First-principles data

Crystal	Space group	Method	Remark	Mixing energy relative to In4GaN5 and In4GaAs5 in the I4/m structure [meV/atom]
In4GaAs3N2	C2/m	DFT-PBEsol	doubtful: the cell and its end members may not have kept one structure	185.5
In4GaAs4N	I4/m	SCAN+rVV10	doubtful: it includes the strain energy of another functional's geometry	99.66
In4GaAs2N3	C2/m	DFT-PBEsol	doubtful: the cell and its end members may not have kept one structure	186.0